Simulation summary

Compound	Symmetry	Theory	R at λ = 450 nm [%]	R at λ = 550 nm [%]	R at λ = 633 nm [%]	R at λ = 650 nm [%]
RhIrCuSi	F-43m	r2SCAN meta-GGA	49	53	55	55